Y2Ti5N8 (space group #2) by r2SCAN -> density ρ 5.11 g/cc, E_hull (compound itself excluded from the hull) 122 meV per atom, E_coh per atom 6.40 eV/atom, DOS at the Fermi level 0.27 per eV per atom
HfO2 at Δμ(O) = −2 eV with an atom missing from a fourfold-coordinated site adjacent to tin by VASP (PBEsol, Makov-Payne) -> thermodynamic trap depth for the first electron 2.02 eV, structural relaxation energy associated with the first electron 1.39 eV, optical trap energy of the first electron 3.41 eV
Y2NiRh (space group Fm-3m), (111) surface, no spin by r2SCAN -> work function 3.05 eV
Ru5Ir3B4 (space group #187) by r2SCAN -> density ρ 13.67 g/cc, E_hull (compound itself excluded from the hull) 42 meV per atom, E_coh per atom 6.68 eV/atom, DOS at the Fermi level 0.43 per eV per atom